First-principles data

## Al₂BaNi₃ (P6/mmm)
DFT (r2SCAN) results
shortest Ni–Al bond length: 2.46 Å
shortest Ba–Al bond length: 3.20 Å